DFT results

## ordered Mg0.5Hg0.5Se in P2_1/m, No. 11
DD-r2SCANH results
theoretical widest gap near the Fermi level: 1.506 eV
theoretical gap between filled and empty levels: 1.506 eV